Calculated properties

At the r²SCAN level, Mg₂In in I4/mmm shows a resistivity at 300 K of 5 μΩ cm.
According to GGA-PBEsol, LaSiAl in P63/mmc (on the lattice of LaGaAl) has a resistivity at 300 K of 36 μΩ cm.
At the GGA-PBEsol level, Au₃In in Pmm2 (at the lattice parameters of Au₃Ag) shows a resistivity at 300 K of 8 μΩ cm.
According to r²SCAN, TaMo in Fd-3m has a resistivity at 300 K of 7 μΩ cm.
At the GGA-PBEsol level, ScIrCoGa in F-43m shows a resistivity at 300 K of 9 μΩ cm.
At the GGA-PBEsol level, TiWAlC in P3̄m1 shows a resistivity at 300 K of 19 μΩ cm.
According to r²SCAN, Ti₃TaZn₂ in P3̄m1 (remark: doubtful) has a resistivity at 300 K of 117 μΩ cm.
At the r²SCAN level, La₂N in P4/mmm shows a resistivity at 300 K of 56 μΩ cm.
At the r²SCAN level, CaAu₅ in P6/mmm shows a resistivity at 300 K of 15 μΩ cm.
At the r²SCAN level, PtPdAgAl in P4mm shows a resistivity at 300 K of 4 μΩ cm.
At the r²SCAN level, TiTaAlC in P-6m2 shows a resistivity at 300 K of 21 μΩ cm.
According to GGA-PBEsol, SrLuZn₂Si₂ in P3̄m1 (at the lattice parameters of SrLaZn₂Si₂) has a resistivity at 300 K of 54 μΩ cm.